According to DFT (r2SCAN), the Mo_Cu-C_i pair in copper (Cu) (Fm-3m) (supercell of 108 sites, pair distance 1.88 Å, 4 shared host neighbours, C with 5 neighbouring Cu) (remark: not checked against measurements) has an Eb (positive if bound) of 1.282 eV.